When lithium copper fluoride (Li2CuF4) [P4_122, #91] is calculated with r2SCAN shifted to the HSE06 gap, the photon energy at which the direct absorption coefficient reaches 1 μm⁻¹ is 5.05 eV, the calculated onset–gap separation (E_onset − E_gap) is 0.02 eV, the photon energy at which the direct absorption coefficient reaches 10 μm⁻¹ is 6.12 eV, the absorption coefficient at 589 nm from direct transitions is 0.00 per μm and the ideal solar cell efficiency η (thickness L = 0.5 μm, direct absorption) is 0.0 %.
When Ba2RhIrGa6 intermetallic [C2/m, #12] is calculated with DFT-r2SCAN, the ⟨ε2^inter⟩ (800–2500 nm) is 23.
We ran DFT-r2SCAN on barium ruthenium oxide (Ba2RuO3) [Immm, #71] (remark: With all its spins parallel, the crystal lies 26 meV per spin above this order in r2SCAN, which is far less than in the model. So its spins don't follow the model, and none of these values can be relied on) and found that its TCW is -457 K.
We ran DFT-r2SCAN on RuRh3Pt4 intermetallic [C2/m, #12] (remark: metallic, and in good metals electrons carry most of the heat) and found that its B/G is 2.37, its speed of longitudinal sound waves is 5.10 km s⁻¹, its transverse acoustic velocity is 2.65 km s⁻¹, its mean sound speed is 2.97 km s⁻¹, its Debye temperature is 363 K and its minimal lattice thermal conductivity (k_min) is 0.97 W/mK.
When LaMnGa4 [Cmcm] is calculated with DFT-r2SCAN, the lanthanum 5d density of states at the Fermi energy per eV per lanthanum atom is 0.48, the lanthanum 4f density of states at the Fermi energy per eV per lanthanum atom is 0.12, the manganese 3d density of states at the Fermi energy per eV per manganese atom is 0.60, the gallium 4s density of states at the Fermi energy per eV per gallium atom is 0.056 and the gallium 4p density of states at the Fermi energy per eV per gallium atom is 0.27.
When ordered Sr0.5Ca0.5AgBi [P-3m1, #164] is calculated with r2SCAN+rVV10, the imaginary part of the interband dielectric function at 3 eV is 14 and the imaginary part of the interband dielectric function at 5 eV is 5.8.
When Cu5Au4Zn2 [P2/m] is calculated with DFT-r2SCAN, the DOS(EF) is 0.28 per eV per atom.
When C15H10O6Zn [P2/c, #13] is calculated with r2SCAN+rVV10 shifted to the HSE06 gap, the RI (long-wavelength limit) is 1.84, the high-frequency dielectric constant ε∞ is 3.38, the 589 nm refractive index is 1.91, the long-wavelength Δn is 0.421, the Δn at 589 nm is 0.502 and the Abbe number is 15.
When MgSc2S4 (magnesium scandium sulfide) [Fd-3m, #227] is calculated with DFT-r2SCAN, the B/G is 2.58, the speed of longitudinal sound waves is 6.57 km s⁻¹, the transverse acoustic velocity is 3.32 km s⁻¹, the mean sound speed is 3.72 km s⁻¹, the Debye temperature is 397 K and the minimal lattice thermal conductivity (k_min) is 0.95 W/mK.
We ran r2SCAN+rVV10 on manganese zirconium selenide (MnZrSe4) [P2/m, #10] and found that its Zr NQCC (absolute value) is 8.49 MHz and its highest ν_NQR(Zr) is 2.39 MHz.
We ran r2SCAN shifted to the HSE06 gap on RuSrSbO6 [P312, #149] and found that its no(589 nm) is 2.31 and its c-axis refractive index at 589 nm is 2.07.
We ran DFT-r2SCAN on lithium silver oxide (LiAgO2) [P4_2/mmc, #131] and found that its Li–O nearest-neighbor distance is 1.91 Å and its Ag–O nearest-neighbor distance is 2.01 Å.
We ran DFT-r2SCAN on Pd5InAl intermetallic [P4/mmm, #123] and found that its Pd–Al nearest-neighbor distance is 2.50 Å, its Pd–In nearest-neighbor distance is 2.82 Å and its distance between nearest palladium atoms is 2.82 Å.
We ran DFT-r2SCAN on GaInTeO6 [P-31c, #163] and found that its shear modulus μ is 83.6 GPa, its modulus of elasticity in tension is 217 GPa, its Poisson's coefficient ν is 0.29, its ρ is 6.59 g/cm3, its bulk modulus B is 171 GPa and its universal anisotropy is 0.17.
We ran DFT-r2SCAN on Y2BaK7B15O30 [R32, #155] and found that its K0 is 55 GPa.
We ran DFT-r2SCAN on platinum copper bismuth antimonide (Pt7CuBi2Sb2) [I4/mmm, #139] and found that its Pt–Sb nearest-neighbor distance is 2.61 Å, its Pt–Cu nearest-neighbor distance is 2.76 Å, its distance between nearest platinum atoms is 2.76 Å and its Pt–Bi nearest-neighbor distance is 2.79 Å.